Formula & System & Theory & Remark & γ_surf (mean of both faces) [J m-2] & ΔE_tot w.r.t. the bulk P21/c phase [meV per cation] & Magnitude of the vacuum-level step across the film [eV] \\
\hline
M-phase (P21/c) ZrO2 (011) film with 4 layers of metal ions and vacuum on both sides & uncovered surfaces & PBEsol on r²SCAN+rVV10 geometries & not checked against measurements & 1.43 & 844.0 & 0.00 \\